Calculated properties

formula; system; theory; remark; result
breaking of the In-O bond by H3PO4(aq) in indium silicate modeled as the cluster In(OH)2(H2O)-OSi(OH)3; 3 further explicit waters, etchant at 1 mol/L, a path on which the metal first binds the new group; ωB97M-V/C-PCM//B3LYP-D4; "this method missed its lab check; the change with temperature is unreliable; the metal has fewer neighbors than in many solids, so may react far more easily than its film; the metal may hold too few waters; ωB97M-V's barriers on metals are below measured ones; forms with a further bridge, which can be much lower, were left out"; "per-bond log10 TST rate (rate in s⁻¹) for 1 M etchant at T = 80 °C 7.6; per-bond log10 TST rate (rate in s⁻¹) for 1 M etchant at T = 160 °C 8.7"
Si-C bond oxidation of the low-k SiCOH model cluster Si(OSiH3)2(OH)-CH3 by aqueous H2O2/F⁻; 3 further explicit waters, etchant at 1 mol/L, its parts already together, multistep oxidation; LC-ωPBE-D3(BJ)/SMD//B3LYP-D4; "this method missed its lab check; the change with temperature is unreliable"; log10 of the Eyring rate constant per bond (s⁻¹) at 80 °C and 1 M preassociated etchant -16.8
wet-etch step in which F⁻ breaks the Si-N bond of SiF2-NH in ring SiF2NH(SiH2NH), a cluster representing silicon nitride, in water; 3 further explicit waters, etchant at 1 mol/L, associative path; r²SCAN-D4/SMD//B3LYP-D4; "this method missed its lab check; the change with temperature is unreliable; ωB97M-V's Si-N barriers are far below those from measured etch rates"; per-bond log10 TST rate (rate in s⁻¹) for 1 M etchant at T = 80 °C 7.4
aqueous cleavage of the Ge-O bond of Ge(GeH3)2(OH)-OGeH3 (a cluster model of germanium's native oxide) by F⁻; 3 further explicit waters, etchant at 1 mol/L, associative path; LC-ωPBE-D3(BJ)/SMD//B3LYP-D4; "this method missed its lab check; the change with temperature is unreliable"; per-bond log10 TST rate (rate in s⁻¹) for 1 M etchant at T = 80 °C -1.3
breaking of the W-O bond in a cluster model of WO3, WO2(OH)-OWO2OH, on reaction with HF in the aqueous phase; 3 further explicit waters, etchant at 1 mol/L, a path on which the metal first binds the new group; PBE0-D3(BJ)/SMD//B3LYP-D4; "this method missed its lab check; the change with temperature is unreliable; the metal has fewer neighbors than in many solids, so may react far more easily than its film; the metal may hold too few waters; ωB97M-V's barriers on metals are below measured ones; forms with a further bridge, which can be much lower, were left out"; per-bond log10 TST rate (rate in s⁻¹) for 1 M etchant at T = 80 °C 6.1
Ge–Ge bond cleavage in Ge(GeH3)3-GeH3 (Ge cluster model) by H2O, assisted by H3PO4, in aqueous solution; 3 further explicit waters, etchant at 1 mol/L, direct path with no adduct; LC-ωPBE-D3(BJ)/SMD//B3LYP-D4; "this method missed its lab check; the change with temperature is unreliable; ωB97M-V's barriers for Ge and SiGe are far above those from measured etch rates"; "per-bond log10 TST rate (rate in s⁻¹) for 1 M etchant at T = 80 °C -16.7; per-bond log10 TST rate (rate in s⁻¹) for 1 M etchant at T = 160 °C -13.0"
NH3-promoted hydrolytic Si-H bond rupture in the SiH2(GeH3)-H cluster of SiGe in water; 3 further explicit waters, etchant at 1 mol/L, associative path; PBE0-D3(BJ)/SMD//B3LYP-D4; "this method missed its lab check; the change with temperature is unreliable"; per-bond log10 TST rate (rate in s⁻¹) for 1 M etchant at T = 80 °C -1.2
wet-etch step in which F⁻, with NH4⁺ present, breaks the Si-Si bond of SiHF-Si on an edge of a ten-atom silicon cluster terminated by H (cluster model of the (100) Si face), in aqueous solution; 3 further explicit waters, etchant at 1 mol/L, its parts already together, associative path; ωB97M-V/C-PCM//B3LYP-D4; "this method missed its lab check; the change with temperature is unreliable; B3LYP-D4 and ωB97M-V disagree, so the saddle may be misplaced"; log10 of the Eyring rate constant per bond (s⁻¹) at 80 °C and 1 M preassociated etchant 3.1
the aqueous cleavage of the Si-O bond of SiH2(SiH3)-OH (a cluster model of silicon) by water; 3 further explicit waters, in pure water, associative path; DLPNO-CCSD(T)/CBS//B3LYP-D4 plus ωB97M-V/SMD solvation; "this method missed its lab check; the change with temperature is unreliable"; "log10 k (Eyring, per bond, k in s⁻¹, 80 °C, pure water) -5.0; log10 k (Eyring, per bond, k in s⁻¹, 160 °C, pure water) -3.3"
ScCl2(H2O)–OSc(OH)2(H2O) + H3O⁺(aq) (Sc–O acid hydrolysis, Sc2O3 cluster model); 3 further explicit waters, etchant at 1 mol/L, hydrolysis; ωB97M-V/C-PCM//B3LYP-D4; "this method missed its lab check; the change with temperature is unreliable; the metal has fewer neighbors than in many solids, so may react far more easily than its film; the metal may hold too few waters; ωB97M-V's barriers on metals are below measured ones; forms with a further bridge, which can be much lower, were left out"; "per-bond log10 TST rate (rate in s⁻¹) for 1 M etchant at T = 80 °C 2.8; per-bond log10 TST rate (rate in s⁻¹) for 1 M etchant at T = 160 °C 4.5"
Si–N bond cleavage by H3PO4 together with H3O⁺ in the silicon nitride cluster model Si(NH2)2(OH)-NH2 in aqueous solution; 3 further explicit waters, etchant at 1 mol/L, its parts already together, associative path; PBE0-D3(BJ)/SMD//B3LYP-D4; "this method missed its lab check; the change with temperature is unreliable; ωB97M-V's Si-N barriers are far below those from measured etch rates"; "log10 of the Eyring rate constant per bond (s⁻¹) at 80 °C and 1 M preassociated etchant 6.3; log10 of the Eyring rate constant per bond (s⁻¹) at 160 °C and 1 M preassociated etchant 7.9"
H3O⁺-assisted Si–O scission of Si(NH2)2(OH)-OSiH3 (SiON cluster model) by H3PO4 in water; 3 further explicit waters, etchant at 1 mol/L, its parts already together, associative path; r²SCAN-D4/SMD//B3LYP-D4; "this method missed its lab check; the change with temperature is unreliable; probably overstates the barrier, as another protonated group would leave first"; "log10 of the Eyring rate constant per bond (s⁻¹) at 80 °C and 1 M preassociated etchant 5.7; log10 of the Eyring rate constant per bond (s⁻¹) at 160 °C and 1 M preassociated etchant 6.8"
breaking of the Ta-O bond in a cluster model of Ta2O5, TaO(OH)2-OTaO(OH)2, on reaction with H3PO4 in the aqueous phase; 4 further explicit waters, etchant at 1 mol/L, a path on which the metal first binds the new group; r²SCAN-D4/SMD//B3LYP-D4; "this method missed its lab check; the change with temperature is unreliable; the metal has fewer neighbors than in many solids, so may react far more easily than its film; the metal may hold too few waters; ωB97M-V's barriers on metals are below measured ones; forms with a further bridge, which can be much lower, were left out"; "per-bond log10 TST rate (rate in s⁻¹) for 1 M etchant at T = 80 °C 3.5; per-bond log10 TST rate (rate in s⁻¹) for 1 M etchant at T = 160 °C 5.1"
Sn–O bond-breaking reaction of HF with the Sn(CH3)(OH)2-OSn(OH)2CH3 cluster (Sn-oxo photoresist model) in water; 3 further explicit waters, etchant at 1 mol/L, a path on which the metal first binds the new group; ωB97M-V/C-PCM//B3LYP-D4; "this method missed its lab check; the change with temperature is unreliable; the metal has fewer neighbors than in many solids, so may react far more easily than its film; the metal may hold too few waters; ωB97M-V's barriers on metals are below measured ones; forms with a further bridge, which can be much lower, were left out"; per-bond log10 TST rate (rate in s⁻¹) for 1 M etchant at T = 80 °C 8.7
reaction of SiF3–N(CH3)2 (model compound for SiCN) with HF and the H3O⁺ ion that cleaves the Si–N linkage in water; 3 further explicit waters, etchant at 1 mol/L, its parts already together, associative path; ωB97M-V/C-PCM//B3LYP-D4; "this method missed its lab check; the change with temperature is unreliable; ωB97M-V's Si-N barriers are far below those from measured etch rates"; log10 of the Eyring rate constant per bond (s⁻¹) at 80 °C and 1 M preassociated etchant 1.3
Hf-O bond scission in Hf(OSiH3)2(OH)-OSiH3 (Hf silicate cluster model) by aqueous HF in the presence of H3O⁺; 3 further explicit waters, etchant at 1 mol/L, its parts already together, a path on which the metal first binds the new group; LC-ωPBE-D3(BJ)/SMD//B3LYP-D4; "this method missed its lab check; the change with temperature is unreliable; the metal has fewer neighbors than in many solids, so may react far more easily than its film; the metal may hold too few waters; ωB97M-V's barriers on metals are below measured ones; forms with a further bridge, which can be much lower, were left out"; log10 of the Eyring rate constant per bond (s⁻¹) at 80 °C and 1 M preassociated etchant 7.6